r2SCAN+rVV10 predicts that Hf₀.₅Zr₀.₅O₂:Ga (Pca2₁, 6.25% cation-site substitution, 1.56% of O sites vacant for charge balance) (epitaxially strained to the (001) plane of the polar phase at -3% biaxial strain, in its own lowest-energy orientation, single Hf₁₅Zr₁₅Ga₂O₆₃ SQS) has an effective coordination number of O of 3.3 and a mean interatomic distance from O to its bonded neighbors of 2.113 Å. r2SCAN+rVV10 gives tetragonal (P42/nmc) Hf0.5Zr0.5O2 with Ti on 6.25% of the cation sites (clamped to the polar phase's (001) plane at +1% biaxial strain, in its own lowest orientation, one quasi-random Hf15Zr15Ti2O64 cell) (remark: the tetragonal cell is distorted, and is tetragonal only on average) an effective coordination number of O of 3.1 and a mean interatomic distance from O to its bonded neighbors of 2.112 Å. r2SCAN+rVV10 predicts that La-doped m-Hf₀.₅Zr₀.₅O₂ (P21/c), 6.25 cat% La, with 1.56% compensating O vacancies (epitaxially strained to the (111) plane of the polar phase at -3% biaxial strain, in its own lowest-energy orientation, single Hf₁₅Zr₁₅La₂O₆₃ SQS) has an effective coordination number of O of 3.3 and a mean interatomic distance from O to its bonded neighbors of 2.124 Å. r2SCAN+rVV10 predicts that polar orthorhombic (Pca21) ZrO2 with Gd on 12.5% of the cation sites and Nb on 12.5% of the cation sites (stress-free, one quasi-random Zr24Gd4Nb4O64 cell) has an effective coordination number of O of 3.2 and a mean interatomic distance from O to its bonded neighbors of 2.136 Å. r2SCAN+rVV10 gives P42/nmc tetragonal Hf₀.₅Zr₀.₅O₂, Ba on 3.12% of cation sites, compensating O vacancies on 1.56% of O sites (epitaxially strained to the (111) plane of the polar phase at +2% biaxial strain, in its own lowest-energy orientation, single Zr₁₆Hf₁₅BaO₆₃ SQS) (remark: the tetragonal cell is distorted, and is tetragonal only on average) an effective coordination number of O of 3.3 and a mean interatomic distance from O to its bonded neighbors of 2.145 Å. r2SCAN+rVV10 predicts that Hf₀.₅Zr₀.₅O₂:Er (Pca2₁, 12.5% cation-site substitution, 3.12% of O sites vacant for charge balance) (stress-free, Hf₁₄Zr₁₄Er₄O₆₂ SQS supercell, one configuration) has an effective coordination number of O of 3.4 and a mean interatomic distance from O to its bonded neighbors of 2.144 Å. r2SCAN+rVV10 gives non-polar orthorhombic (Pbcn) HfO2 with Ga on 12.5% of the cation sites and Nb on 12.5% of the cation sites (stress-free, one quasi-random Hf24Ga4Nb4O64 cell) an effective coordination number of O of 2.8 and a mean interatomic distance from O to its bonded neighbors of 2.050 Å. r2SCAN+rVV10 gives m-phase ZrO₂ (P21/c) containing aluminum at 3.12% and tantalum at 3.12% of all cations (stress-free, Zr₃₀AlTaO₆₄ SQS supercell, one configuration) an effective coordination number of O of 3.4 and a mean interatomic distance from O to its bonded neighbors of 2.130 Å. r2SCAN+rVV10 gives Hf₀.₅Zr₀.₅O₂ in the tetragonal P42/nmc phase with 6.25% germanium substitution on the cation sublattice (epitaxially strained to the (111) plane of the polar phase at 0% biaxial strain, in its own lowest-energy orientation, single Hf₁₅Zr₁₅Ge₂O₆₄ SQS) an effective coordination number of O of 3.0 and a mean interatomic distance from O to its bonded neighbors of 2.093 Å. r2SCAN+rVV10 predicts that a rocksalt (RS) AlN supercell with substitutional doping of 2.08 Mg per 100 cations and 2.08 O per 100 anions (stress-free, Al₄₇MgN₄₇O SQS supercell, one configuration) has an effective coordination number of O of 5.9 and a mean interatomic distance from O to its bonded neighbors of 2.070 Å. r2SCAN+rVV10 gives antipolar Pbca-Hf₀.₂₅Zr₀.₇₅O₂ with 6.25% of the host cations replaced by germanium (stress-free, Zr₂₃Hf₇Ge₂O₆₄ SQS supercell, one configuration) an effective coordination number of O of 3.4 and a mean interatomic distance from O to its bonded neighbors of 2.124 Å. r2SCAN+rVV10 gives Hf₀.₅Zr₀.₅O₂ in the tetragonal P42/nmc phase with 6.25% cerium substitution on the cation sublattice (epitaxially strained to the (001) plane of the polar phase at 0% biaxial strain, in its own lowest-energy orientation, single Hf₁₅Zr₁₅Ce₂O₆₄ SQS) an effective coordination number of O of 3.2 and a mean interatomic distance from O to its bonded neighbors of 2.150 Å.